Simulation summary

| crystal | symmetry | case | theory | remark | result |
|---|---|---|---|---|---|
| asymmetric 33.6° grain boundary (-2 -13 5)/(-3 -3 2) (Σ33) in bcc W | - | - | PBEsol+SOC + Landauer transport | the same calculation in r2SCAN missed its lab check | specific resistance 1.51 fΩ m²; mean probability of electron backscattering into the (-2 -13 5) grain for incidence from that grain 54.7 %; mean probability of electron backscattering into the (-3 -3 2) grain for incidence from that grain 53.9 %; area-normalized Landauer conductance 0.3608 ×10¹⁵ S/m² |
| AlCl3 adsorbed on diamond(100)-(2×1) with one H on each dimer atom | - | molecular adsorbate, areal density 0.99 nm⁻² | r2SCAN+rVV10 | not checked against measurements | adsorption energy relative to ½ Al2Cl6 0.25 eV |
| clean (110) surface of molybdenum | - | bis(diethylamino)silane adsorbed on a full inhibitor layer of (dimethylamino)trimethylsilane (bound by SiMe3(NMe2) → SiC5H14N* + ½ H2; 2.0 per nm²), surface cell area 1.54 nm², p = 10 Pa | transition-state theory on r2SCAN+rVV10 | not checked against measurements; with estimated vibrations | log10 of the equilibrium fractional coverage of the molecular (non-dissociated) precursor state at 250 °C, ignoring its reactions -10.0 |
| NH2- and NH-covered beta-phase Si3N4(0001) (6.0 and 6.0 per nm², respectively) | - | C atom (in C3H12HfN3; bonded to 2 H, N and C) of the adsorbed product of the step N-Hf(NH2)(NEtMe)2* + NH3 → N-Hf(NH2)2(NEtMe)* + HNEtMe (earlier: Hf(NEtMe)4 binds at N-H and loses NEtMe as HNEtMe, then NH3 replaces the grafted group's NEtMe with NH2, releasing HNEtMe), surface concentration Γ = 0.67 nm⁻² | r2SCAN ΔSCF on r2SCAN+rVV10 geometries | not checked against measurements; the product may have lower forms | C 1s CLS relative to C bonded to 2 H, one N and one C in an isolated Hf(NEtMe)4 molecule -1.35 eV; initial-state part of the C 1s shift (relative to C bonded to 2 H, N and C in gaseous Hf(NEtMe)4) -0.56 eV; final-state (screening) part of the C 1s shift (relative to C bonded to 2 H, N and C in gaseous Hf(NEtMe)4) -0.79 eV |
| reaction of Si2H6* with F* to form SiH3SiH2* and HF* on Si-terminated C49-TiSi2(021) (cell with a < c < b) | - | - | RPBE//rev-vdW-DF2 | not checked against measurements | reaction energy E_rxn, non-interacting separate adsorbates 0.31 eV |
| substitutional F at the O site in a-InGaZnO with In:Ga:Zn = 3:2:1 | - | O site originally coordinated by Ga (1.84 Å) and two In (2.08, 2.11 Å), E_F at the CBM, referenced to ½F2 and ½O2 | HSE | a learned potential made the glass; not checked against measurements; one site in one model; includes a lasting rearrangement of the glass | defect formation energy E^f[X^q] for q = -1 0.93 eV |
| the gas-phase dissociative ionization e⁻ + 1,3,5-C6H3F3 → C6H2F3⁺ (SMILES Fc1[c]c(F)cc(F)c1) + H + 2 e⁻ | - | parent molecule: 1,3,5-trifluorobenzene | ωB97M-V//ωB97X-D3(BJ) | - | thermochemical reaction threshold ΔE(0 K) 14.54 eV |
| oxygen interstitial (O_i) in amorphous In-Ga oxide with In:Ga = 1:5 | - | where at net charge 0 the defect is a peroxide dumbbell, its two O ends bound to Ga at 1.99/2.07 Å and 1.88/2.34 Å respectively | HSE06 (relaxed in HSE06) | a learned potential made the glass; not checked against measurements, and a related check on crystals missed; one site in one model; a lower form of another sort isn't counted | (0/-1) defect level below the bottom of the conduction band 1.74 eV; (-1/-2) defect level below the bottom of the conduction band 2.22 eV; (0/-1) defect level above the top of the valence band 1.43 eV; (-1/-2) defect level above the top of the valence band 0.95 eV |
| Zn(C2H5)(acac)(ads) → Zn(C2H5)(ads) + acac(ads) on Ir(111) | - | acac: acetylacetonate | rev-vdW-DF2 | - | d_TS(Zn-O), breaking bond 2.32 Å; transition-state imaginary-mode wavenumber with immobile slab atoms, sign dropped 71 cm^-1; Bader charge on the adsorbate in the transition state (net) 0.11 e; ZPVE correction to the forward barrier height -0.02 eV |
| bare (100) face of TiN vs. amorphous SiO2 with 4.1 OH per nm² | - | initial uptake of tricarbonyl(trimethylenemethane)ruthenium after the inhibitor acetic acid (100 Pa; a layer with a one-molecule gap in each cell wherever it stays), precursor partial pressure 10 Pa | transition-state theory on r2SCAN+rVV10 (no better than guessing on published processes) | this method missed its lab check on sticking probabilities; first steps on ideal surfaces, not a film's selectivity; one patch of a glass that a learned potential made; the limits are for a further step that takes 1 s or no time; the reference surface relaxed to a lower form; the slab has a lower form; this approach missed its lab check on selectivity; uptake on TiN(100) is rough | lower limit of log10 of the uptake rate on TiN(100) over that on SiO2 at 150 °C -0.1; lower limit of log10 of the uptake rate on TiN(100) over that on SiO2 at 250 °C -0.1; upper limit of log10 of the uptake rate on TiN(100) over that on SiO2 at 150 °C 11.4; upper limit of log10 of the uptake rate on TiN(100) over that on SiO2 at 250 °C 11.5 |
| 2H-MoS2 (P63/mmc) containing 2.3×10²¹ cm⁻³ substitutional Re_Mo defects (12.5% of Mo sites) | - | neutral dopants periodically arranged in the layered bulk, cell fixed to the undoped r2SCAN+rVV10 one, spin-orbit interaction omitted | TASK on r2SCAN+rVV10 geometries | not checked against measurements | ΔE_V on doping (host-core aligned) -0.097 eV; remaining spectral weight at the top of the valence band 98 %; Re character of the VBM 5.7 %; shift of the conduction band minimum on doping, referenced to the host atomic cores -0.122 eV; remaining spectral weight at the bottom of the conduction band 94 %; Re character of the CBM 14 % |
| amorphous mixed oxide of indium, gallium and zinc in the atomic proportions 4:2:3 | - | O atom (bonded to 1 In, 2 Ga and 1 Zn at 1.86 to 2.25 Å), defect-free, melt-quenched sample 6 | r²SCAN | such values missed their lab check; a learned potential made the glass | nuclear quadrupole coupling constant C_Q of ¹⁷O -2.36 MHz; asymmetry parameter η of the electric field gradient tensor 0.86 |
| gas-phase ion-pair formation e⁻ + acnac → CH3C(O)CHC(CH3)NCH2⁺ + H⁻ + e⁻ | - | parent molecule: the neutral radical of the 4-methylamino-3-penten-2-onato ligand | B2GP-PLYP-D3(BJ)//ωB97X-D3(BJ) | not checked against measurements | thermochemical reaction threshold ΔE(0 K) 9.35 eV |
| amorphous MoO3, OH coverage 4.1 nm⁻² (native MoOx model) | - | reaction O-H* + MoO2Cl2 → O-MoO2Cl* + HCl at a full inhibitor layer of (dimethylamino)trimethylsilane (bound by SiMe3(NMe2) + H* → SiC3H9* + C2H7N; 2.7 per nm²), less one molecule per cell,, lateral cell area: 1.46 nm² | r2SCAN+rVV10 | not checked against measurements; a structure isn't fully relaxed; one patch of a glass that a learned potential made | reaction energy from the separated reactants to the separated products 0.20 eV |
| tantalum monophosphide | #109 | freestanding 0.65 nm (112) film, 6-atomic-layer slab, asymmetrically terminated, topmost layer Ta | RPBE on rescaled r2SCAN geometries | this method missed its lab check on elements' work functions | WF (avg. of top and bottom faces) 4.10 eV |
| loss of H from the side group of cyclo[C(C(CH2)(CH3))CHCHC(CH3)CHCH]* to the surface, giving cyclo[C(C(CH2)2)CHCHC(CH3)CHCH]* + H*, on Ru(10-15) | - | - | harmonic transition-state theory on RPBE//rev-vdW-DF2 | - | log10(k_1/s⁻¹), forward step, T = 200 °C 6.3; log10(k_1/s⁻¹), forward step, T = 300 °C 7.4; log10(k_1/s⁻¹), forward step, T = 400 °C 8.2; log10 of the reverse rate constant in s⁻¹ at 300 °C, per site at unit coverages 6.5; log10 of the reactive sticking probability at 300 °C 0.0 |
| amorphous mixed oxide of indium, gallium and zinc in the atomic proportions 2:1:2 | - | O atom (bonded to 4 In; 3.32 Å from the defect) at interstitial H (charge +1; as a hydroxyl; nearest metals Zn at 2.5 Å, Zn at 2.5 Å, Zn at 2.5 Å, In at 2.6 Å and In at 2.7 Å) | LAK on r2SCAN geometries | such values missed their lab check; a learned potential made the glass; the structure isn't a minimum in HSE06 | nuclear quadrupole coupling constant C_Q of ¹⁷O -1.96 MHz |
| isolated MgO(110) slab of 10 cation planes built from the B1 (Fm-3m) phase | - | 2×2 supercell, 2 × (O adsorbed as peroxide) per 50 Å² cell on each surface | r2SCAN+rVV10 | not checked against measurements | interlayer spacing between cation layers 1 and 2 (numbered from the surface, averaged over both faces) 1.578 Å; interlayer spacing between cation layers 2 and 3 (numbered from the surface, averaged over both faces) 1.481 Å; interlayer spacing between cation layers 3 and 4 (numbered from the surface, averaged over both faces) 1.485 Å; interlayer spacing between cation layers 4 and 5 (numbered from the surface, averaged over both faces) 1.480 Å; interlayer spacing between cation layers 5 and 6 (numbered from the surface, averaged over both faces) 1.483 Å |
| elementary step CH2CCH* → CH2C* + CH* on RhAl(110) with mixed Al/Rh termination | - | - | rev-vdW-DF2 | not checked against measurements | reaction energy E_rxn, non-interacting separate adsorbates 1.12 eV |
| monoclinic ZrO2 | P21/c | Te on O's site, charge 0, on the O site with 3 Zr at 2.05 to 2.16 Å | r²SCAN | such values missed their lab check | initial-state O 1s core-level binding energy shift relative to the pristine crystal for an atom 3.1 Å from the defect center 0.03 eV; initial-state O 1s core-level binding energy shift relative to the pristine crystal for an atom 3.2 Å from the defect center 0.19 eV; initial-state O 1s core-level binding energy shift relative to the pristine crystal for an atom 4.2 Å from the defect center 0.25 eV; initial-state O 1s core-level binding energy shift relative to the pristine crystal for an atom 4.4 Å from the defect center 0.34 eV; initial-state O 1s core-level binding energy shift relative to the pristine crystal for an atom 4.5 Å from the defect center 0.22 eV |
| A15 Mo3Ge | #223 | - | RPBE | not checked against measurements | total Fermi surface area, summed over both spins 31.7 Å⁻²; average carrier speed at the Fermi level 5.95 ×10⁵ m/s; DOS at E_F 0.524 states/(eV atom) |
| (101) surface of α-cristobalite SiO2 with 4.9 NH2 groups per nm² | - | band of the wag of CH2 bonded to C and N (mixed with the umbrella of CH3 bonded to C; 3 modes per cell) at the reacting site after the step N-H* + Hf(NEtMe)4 → N-Hf(NEtMe)3* + HNEtMe, lateral cell size 1.6 nm² | r2SCAN+rVV10 | such values missed their lab check in r2SCAN+rVV10; one of several forms of this termination; the product may have lower forms | ω_harm (lowest mode of the band) 1363 cm^-1; ω_harm (highest mode of the band) 1376 cm^-1 |
| hydrogen interstitial (H_i) in amorphous Ga-Zn oxide with Ga:Zn = 1:2 | - | +1 charge state, OH with O bonded to Zn×3 (2.01/2.04/2.05 Å), d(H···O) = 2.41 Å to the next O | r²SCAN | a learned potential made the glass; this method's wavenumbers just missed their lab check | harmonic ν(O-H) 3703 cm^-1; O–H distance 0.969 Å; net Bader charge of H 0.59 e |
| the gas-phase oxidative addition RhCl(PF3)2 + CH3CH2I → Rh(C2H5)ClI(PF3)2 | - | - | ωB97M-V//ωB97X-D3(BJ) | this method missed its lab check on transition metals' reaction enthalpies | molar reaction enthalpy Δ_rH at T = 298 K -85.2 kJ mol⁻¹; molar Gibbs energy change on reaction at 100 °C and a pressure of 1 bar -14.5 kJ mol⁻¹; molar Gibbs energy change on reaction at 200 °C and a pressure of 1 bar 4.7 kJ mol⁻¹; molar Gibbs energy change on reaction at 300 °C and a pressure of 1 bar 23.7 kJ mol⁻¹; molar Gibbs energy change on reaction at 400 °C and a pressure of 1 bar 42.5 kJ mol⁻¹ |
| gas-phase dissociative electron attachment e⁻ + InCl3(PMe3) → InCl2(PMe3) + Cl⁻ | - | - | ωB97M-V//ωB97X-D3(BJ) | not checked against measurements | thermochemical reaction threshold ΔE(0 K) 0.48 eV |
| clean monoclinic HfO2(001) | - | ordered monolayer of the carboxylic acid C7H6O2 (R-COOH → RCOO* + H*, R = phenyl, H* on a surface anion) | r2SCAN+rVV10 on rev-vdW-DF2 geometries | this kind of calculation missed its lab check; at one density or more, includes a rearrangement of the surface | surface coverage giving the lowest energy per molecule, out of 2.53 and 3.79 2.53 molecules/nm² |
| the (31-43) twin boundary in hcp Ti | - | - | LDA + Landauer transport | the same calculation in r2SCAN missed its lab check; may depend on the cell's size; its magnetic state is unsure | specific resistance 2.72 fΩ m²; mean electron reflection probability 63.7 %; area-normalized Landauer conductance 0.2343 ×10¹⁵ S/m² |
| the gas-phase reaction Al(dmap)Cl2 → Al(CH3N(CH2)CH3)Cl2 + CH3CHO | - | dmap: 1-dimethylamino-2-propoxide | r2SCAN-D4//PBE0-D3(BJ) | the same calculation in ωB97M-V missed its lab check on main-group barriers; the saddle lies below the separated products | enthalpy of activation at 298 K for a single step 244.0 kJ mol⁻¹ |
| [Al(C3H3O4)(H2O)4]²⁺(aq) ⇌ [Al(C3H2O4)(H2O)4]⁺(aq) + H⁺(aq) | - | ligand, in any protonation state: malonate | LC-ωPBE-D3(BJ)/SMD//B3LYP-D4 with no outer waters and a literature proton hydration energy | the same calculation in ωB97M-V/SMD missed its lab check; the method's mean absolute error on like measurements is 4.1 log units | ionisation constant pKa at 25 °C -4.2 |
| Ni | Fm-3m | solute Cd on the (111) surface, unreconstructed, with the A step (close-packed, with a square microfacet), on the vicinal (557) surface with terraces 12.0 Å wide, one Cd per 7.3 Å of step, with Cd in place of a top-layer Ni atom at the step's foot | GGA-PBEsol | converged only to about 0.04 eV | change in work function (Φ − Φ_clean) -0.01 eV |
| ZrF(OH)⁻(g) → Zr(OH)⁻(g) + F(g) | - | - | ωB97M-V//ωB97X-D3(BJ) | not checked against measurements | dissociation energy (T = 0 K) 7.01 eV |
| vapor-phase conversion of SiCl4 and AlI3 into SiCl3I and AlClI2 by exchange of ligands | - | - | r2SCAN-D4//ωB97X-D3(BJ) | not checked against measurements | Δ‡H at 298 K (singlet PES, referenced to separated reactants) 73.8 kJ mol⁻¹ |